orthorhombic K3SbS4 by r2SCAN+rVV10 => ΔH_f -1.08 eV atom⁻¹
trigonal GaInSeS2 [P-3m1] by r2SCAN+rVV10 => ΔH_f -0.75 eV atom⁻¹
monoclinic Ni4Ge3As [Pm] by DFT (PBEsol) => ΔH_f -0.35 eV atom⁻¹
triclinic Cu29Se16 [P-1] by DFT (r2SCAN) => ΔH_f -0.14 eV atom⁻¹
ScTaSi2O8 [I-4m2] by r2SCAN0 => ΔH_f -3.29 eV atom⁻¹
rhombohedral TaHf3NaC3S2 [R3m] by DFT (r2SCAN) => ΔH_f -1.26 eV atom⁻¹
ZnAl [P4/nmm] by DFT (r2SCAN) => ΔH_f 0.02 eV atom⁻¹
orthorhombic Sc2HfSiO12As2 [Imma] by DFT (r2SCAN) => ΔH_f -2.77 eV atom⁻¹
Cu4Hf7S16 [R-3m] by DFT (r2SCAN) => ΔH_f -1.46 eV atom⁻¹
monoclinic Mg2SrBa5Si4O16 [P2/c] by DFT (r2SCAN) => ΔH_f -3.21 eV atom⁻¹
orthorhombic Be2Y2CaP4ON10 [Cmm2] by DFT (r2SCAN) => ΔH_f -1.42 eV atom⁻¹
hexagonal TaScB4 [P6/mmm], no spin by DFT (r2SCAN) => ΔH_f -0.94 eV atom⁻¹